Simulation summary

Task: estimate the HSE06 with spin-orbit coupling result for α-stannous oxide in P4/nmm, #129.
Answer: inversion energy by HSE06 (negative if inverted) 2.81 eV, band gap by HSE06 with spin-orbit coupling 0.27 eV and topological band gap by HSE06 0.00 eV